HSE12 predicts that the La<sub>2</sub>ZnIn (110) surface [No. 123] (film thickness 5.3 Å) has a calculated band gap of 0.00 eV.

rVV10 gives neutral V<sub>S</sub> (site 5 of 7) in TiMo<sub>3</sub>S<sub>7</sub>Te [No. 156] (supercell size: 36 atoms) a density of states within about 0.4 eV of the Fermi level of 0.321 states/eV per atom, a spin polarisation near the Fermi level of 15.14 %, a net spin moment of the cell of 1.801 μB and a largest spin moment on one atom of 0.402 μB.

PET-MAD-S 1.6 (machine-learned potential) gives Ti<sub>6</sub>RhCu [No. 139] an energy of formation of -0.27 eV/atom.

rev-vdW-DF2 predicts that the (010) surface of TiRh2 [Cmmm] (11.8 Å film) has a density of states within about 0.2 eV of the Fermi level of 0.869 states/eV per atom.

HISS predicts that the (010) surface of Ga2V2O7 [C2/m] (12.8 Å film) (remark: doubtful) has an electron affinity of 4.22 eV.

DFT-LDA gives Br<sub>Te</sub> in ScPd<sub>5</sub>Te [No. 123] (substitution level 1/4) (remark: doubtful: it includes the strain energy of another functional's geometry) a substitution energy of 1.12 eV.

r2SCAN+SOC gives Ca<sub>2</sub>Au<sub>2</sub>Mg<sub>3</sub>ZnGa<sub>2</sub> [No. 5] a volume of 20.7 Å³/atom.

GGA-PBEsol predicts that neutral V<sub>Al</sub> (next to 6 Al, 2 La and 4 Sc) in LaSc<sub>3</sub>Al<sub>8</sub> [No. 156] (supercell size: 36 atoms, reference: pure elements) has a defect formation energy of 1.88 eV.

r2SCAN meta-GGA gives the NiTi (010) surface [No. 62] (film thickness 4.1 Å) a work function of 4.32 eV.

BLYP gives the ZrWCoSi<sub>2</sub> (100) surface [No. 119] (film thickness 7.5 Å) a density of states within about 0.2 eV of the Fermi level of 0.837 states/eV per atom, a spin polarisation near the Fermi level of -0.27 % and a largest spin moment on one atom of 0.167 μB.

r2SCAN meta-GGA predicts that Sn<sub>Ti</sub> (site 3 of 3) in Ti<sub>5</sub>Ga<sub>2</sub>N<sub>3</sub> [No. 166] (Sn doping level: 5%) has a lattice constant a of 2.999 Å, a lattice constant c of 47.82 Å, a mean distance from the doped site to its 3 nearest neighbours of 2.561 Å and a change in volume per atom of 1.732 %.

HSE06 hybrid DFT gives the FrLuS<sub>2</sub> (11-20) surface [No. 194] (film thickness 9.9 Å) a mean distance to the nearest neighbour of 2.823 Å, a distance between the film's outermost nuclei of 9.767 Å and a shortest distance between two atoms of 2.539 Å.